Computed values

rubidium hexafluorozirconate (P-3m1, No. 164) was studied in DFT (r2SCAN), where its stiffness matrix element C11 equals 50.3 GPa, its stiffness matrix element C12 equals 20.0 GPa, its stiffness matrix element C13 equals 18.5 GPa, its stiffness matrix element C33 equals 40.3 GPa, its stiffness matrix element C44 equals 16.1 GPa and its stiffness matrix element C14 equals -1.9 GPa. Within r2SCAN+rVV10, AgInSnSe4 (I-4) is found to have a V_zz(Sn) of -2.00 ×10²¹ V/m², an asymmetry parameter η of the Sn EFG tensor of 0.00, a V_zz(Se) of -24.3 ×10²¹ V/m² and an asymmetry parameter η of the Se EFG tensor of 0.86. KBaLaBr6 (P-31c) was studied in r2SCAN+rVV10, where its electron occupation of the 3p subshell per potassium atom equals 6.0, its occupied K 3p band centre relative to the VBM equals -11.48 eV, its electron occupation of the 5p subshell per barium atom equals 6.0, its occupied Ba 5p band centre relative to the VBM equals -11.11 eV, its electron occupation of the 5d subshell per lanthanum atom equals 1.6 and its electron occupation of the 4f subshell per lanthanum atom equals 0.2. MoCo2Ir (Cmcm, No. 63) was studied in DFT (r2SCAN), where its V_zz(Mo) equals -3.08 ×10²¹ V/m², its asymmetry parameter η of the Mo EFG tensor equals 0.58, its Mo quadrupolar coupling magnitude equals 1.64 MHz, its highest Mo NQR frequency equals 0.464 MHz, its V_zz(Co) equals 2.05 ×10²¹ V/m² and its asymmetry parameter η of the Co EFG tensor equals 0.87. η-carbide Nb3Cr3C was studied in DFT (r2SCAN), where its reflectivity (450 nm) equals 57 %, its reflectivity (550 nm) equals 62 %, its reflectivity (633 nm) equals 62 % and its reflectivity (650 nm) equals 62 %. Ni2MnAl (I4/mmm) was studied in DFT (r2SCAN), where its interband ε_2 at 3 eV equals 8.7 and its interband ε_2 at 5 eV equals 6.9. Zr2NiPt (P21/m, No. 11) was studied in DFT (r2SCAN), where its interband ε_2 at 0.5 eV equals 67, its interband ε_2 at 0.75 eV equals 57, its interband ε_2 at 1 eV equals 41, its interband ε_2 at 1.25 eV equals 34, its interband ε_2 at 1.5 eV equals 25 and its interband ε_2 at 2 eV equals 19. Within DFT (r2SCAN), Ta3Nb3Rh2 (Pmm2) is found to have an interband ε_2 at 0.5 eV of 90, an interband ε_2 at 0.75 eV of 74, an interband ε_2 at 1 eV of 55, an interband ε_2 at 1.25 eV of 52, an interband ε_2 at 1.5 eV of 50 and an interband ε_2 at 2 eV of 37. Within DFT (r2SCAN), NdPtIn (P-62m, No. 189) is found to have a wavelength of the reflectance dip of 420 nm and a reflectance at the dip of 43 %. Within r2SCAN+U, BeNiGe2O6 (C2/c, No. 15) is found to have a mean atomic volume of 10.8 Å³/atom. Within r2SCAN+U+rVV10, RbTl2CuBr5 (I4cm, No. 108) is found to have a formation energy from the elements of -1.01 eV/atom. Within DFT (r2SCAN), MoNi2Pt5 (Pbam, No. 55) is found to have a Ni–Pt nearest-neighbor distance of 2.63 Å, a Mo–Pt nearest-neighbor distance of 2.65 Å and a Pt–Pt nearest-neighbor distance of 2.70 Å.